Simulation summary

C<sub>22</sub>H<sub>28</sub>MnN<sub>4</sub>O<sub>6</sub> (#2) | r2SCAN with spin–orbit coupling | magneto-crystalline anisotropy energy density K<sub>MCA</sub>: 0.0065 MJ/m³ | magnetocrystalline energy: 0.021 meV per magnetic atom
GaCuPt (#12) | r²SCAN | electric field gradient V<sub>zz</sub> at Pt: -10.6 ×10²¹ V/m² | (V<sub>xx</sub> − V<sub>yy</sub>)/V<sub>zz</sub> at the Pt site: 0.75
Al<sub>8</sub>SiO<sub>14</sub> (#26) | r²SCAN | maximum Pockels coefficient r<sub>max</sub>: 0.18 pm/V | max. electro-optic FOM (n³r): 0.78 pm/V
calcium scandium germanate (#230), calculated at 600 K | r²SCAN | Γ<sub>4ph</sub> as a percentage of Γ<sub>total</sub> for heat-carrying phonons: 8 | wave-like tunneling share of κ<sub>L</sub> in percent: 36
PdCu5Ga2 (Pbam) | r²SCAN | lowest plasmon excitation energy: 15.29 eV
CoNiCuGa (F-43m) | r2SCAN with spin–orbit coupling | Ga orbital magnetic moment (spin quantization axis along [1 −1 1]): -0.002 μB | Ga orbital magnetic moment (spin quantization axis along [110]): 0.001 μB
RuMn<sub>2</sub>Ti<sub>3</sub> (#123) | r2SCAN with spin–orbit coupling | local orbital moment on Mn for spin quantisation along the c axis: 0.010 μB | local orbital moment on Ru for spin quantisation along the c axis: 0.011 μB | μ<sub>orb</sub> of Mn (spins ∥ a): 0.012 μB | μ<sub>orb</sub> of Ru (spins ∥ a): 0.010 μB
GaCuIrSr (#160) | r²SCAN | electric field gradient V<sub>zz</sub> at Ir: 22.5 ×10²¹ V/m² | (V<sub>xx</sub> − V<sub>yy</sub>)/V<sub>zz</sub> at the Ir site: 0.00
Ti<sub>3</sub>O<sub>3</sub>N<sub>2</sub> (#8) | r2SCAN with spin–orbit coupling | undoped Seebeck coefficient at 900 K: -554 μV/K
CoFeTa4O12 (Cmmm) | r2SCAN+U | one-dimensional rms displacement of Co atoms at 298 K: 0.072 Å | one-dimensional rms displacement of Fe atoms at 298 K: 0.073 Å | one-dimensional rms displacement of Ta atoms at 298 K: 0.072 Å | one-dimensional rms displacement of O atoms at 298 K: 0.076 Å
InAgSeS (#9) | r2SCAN+rVV10 | one-dimensional rms displacement of Ag atoms at 0 K: 0.058 Å | one-dimensional rms displacement of In atoms at 0 K: 0.044 Å | one-dimensional rms displacement of Se atoms at 0 K: 0.047 Å | one-dimensional rms displacement of S atoms at 0 K: 0.055 Å
CuAcLaS<sub>4</sub> (#11) | r²SCAN | a* coordinate in CIELAB color space: -2